Simulation summary

Within Stillinger-Weber (force field), Zn3S2Te [P3m1] ((0001) in-plane biaxial strain of -0.5%) is found to have a volume of 23 Å³/atom.

Sn3HgPb2Se6 [C2/m] was studied in r²SCAN, where its volume equals 28 Å³/atom.